Calculated properties

the single-layer tool (HSE06, on r2SCAN+D3's structure) predicts that 1T-platinum diselenide has a band gap of a free layer in HSE06 of 1.93 eV.